First-principles data

[r2SCAN+rVV10] orthorhombic MgMoPoO6 (space group #18): mean Bader charge (Mg) = 1.77 e, mean Bader charge (Mo) = 2.74 e, mean Bader charge (Po) = 2.45 e, mean Bader charge (O) = -1.16 e